First-principles data

Formula  Space group  System  Method  Remark  Result
AlB2P3  Amm2  -  HSEsol  -  calculated E_g (direct) 1.468 eV
NiVAs₂  Pmn2₁  -0.8% uniaxial strain along [100]  DFT (PBEsol)  -  atomic volume 14 Å³ per atom
TiTaO4  Cmmm  at 15 GPa  SevenNet-0 (machine-learned potential)  -  atomic volume 11 Å³ per atom
NiPd  P4/nmm  -  DFT (PBEsol)  -  longitudinal sound speed in the polycrystalline material 5.367 km/s; polycrystalline shear wave velocity 2.676 km/s; Debye temperature derived from elastic moduli 384.5 K
Al₂CTe  R3m  -  DFT (PBE)  -  atomic volume 20 Å³ per atom
In₂TeSe  R3m  -  r²SCAN+D3(BJ)  doubtful: it includes the strain energy of another functional's geometry  formation energy -0.5 eV/atom
Ge₂NbZrO₆  P4/mmm  -  DFT (PBEsol)  -  ρ 5.381 g/cm^3; ⟨d_NN⟩ 2.153 angstrom; a 4.038 angstrom; lattice parameter c 8.052 angstrom; mean distance between the germanium site and the 12 closest atoms 2.854 angstrom
SiSn  P6₃mc  -  PET-OMAD-S (machine-learned potential)  -  arithmetic mean of the Voigt and Reuss shear moduli 29.28 GPa; Hill-averaged Young's modulus 75.17 GPa; E − E(Pmm2) 7.47 meV/atom; Poisson's ratio from the Hill-averaged bulk and shear moduli 0.284; calculated Vickers hardness (empirical relation) 4.421 GPa; longitudinal sound speed in the polycrystalline material 4.624 km/s